According to r2SCAN+rVV10, Mo3SSe5 (P3m1, No. 156) has a G_Hill of 30.34 GPa, a polycrystalline Young's modulus (Hill) of 74.63 GPa, a C11 of 165.2 GPa, a C12 of 5.50 GPa, a C13 of 25.78 GPa and a C33 of 41.27 GPa.
According to DFT-HSE06, NbV3O10 (P1, No. 1) has a G_Hill of 8.60 GPa, a polycrystalline Young's modulus (Hill) of 21.70 GPa, a maximum zone-centre vibrational frequency of the computational cell of 1128 cm^-1, a mixing energy relative to V2O5 and Nb2O5 in the Cc structure of 18.31 meV atom⁻¹, a Poisson's ratio (Voigt–Reuss–Hill average) of 0.262 and an aggregate compressional wave velocity VP of 3.236 km s⁻¹.
At the EAM (force field) level, Mg2AgAl (P63/mmc, No. 194) shows a G_Hill of 15.17 GPa, a polycrystalline Young's modulus (Hill) of 41.74 GPa, a C11 of 92.70 GPa, a C12 of 66.63 GPa, a C13 of 33.33 GPa and a C33 of 69.79 GPa.
At the PET-OMAD-S (machine-learned potential) level, KNaIn2Br4 (P2/m) shows a G_Hill of 8.10 GPa, a polycrystalline Young's modulus (Hill) of 21.18 GPa, a maximum zone-centre vibrational frequency of the computational cell of 140.2 cm^-1, a Poisson's ratio (Voigt–Reuss–Hill average) of 0.307, an aggregate compressional wave velocity VP of 2.744 km s⁻¹ and a speed of sound (shear waves, polycrystal) of 1.447 km s⁻¹.
According to PET-MAD-S 1.6+D3(BJ) (machine-learned potential), ordered Zn2Se0.5S0.5Po (I-4, No. 82) has a G_Hill of 23.42 GPa, a polycrystalline Young's modulus (Hill) of 61.60 GPa, a C11 of 75.60 GPa, a C12 of 44.23 GPa, a C13 of 46.28 GPa and a C33 of 74.22 GPa.
According to MACE-MPA-0 (machine-learned potential), Mg2Rh4ZnSi (P4/mmm, No. 123) has a G_Hill of 77.10 GPa, a polycrystalline Young's modulus (Hill) of 198.7 GPa, a C11 of 267.5 GPa, a C12 of 101.1 GPa, a C13 of 111.1 GPa and a C33 of 231.8 GPa.
At the PET-MAD-S 1.6+D3(BJ) (machine-learned potential) level, ordered In0.5Ga1.5Te5 (Cm, No. 8) shows a G_Hill of 11.31 GPa, a polycrystalline Young's modulus (Hill) of 28.16 GPa, a maximum zone-centre vibrational frequency of the computational cell of 247.4 cm^-1 and a Poisson's ratio (Voigt–Reuss–Hill average) of 0.245.
According to DFT-PBEsol, Bi2InTe4Cl (C2/m) has a G_Hill of 11.77 GPa, a polycrystalline Young's modulus (Hill) of 30.25 GPa, a maximum zone-centre vibrational frequency of the computational cell of 173.1 cm^-1, a Poisson's ratio (Voigt–Reuss–Hill average) of 0.284, an aggregate compressional wave velocity VP of 2.360 km s⁻¹ and a speed of sound (shear waves, polycrystal) of 1.295 km s⁻¹.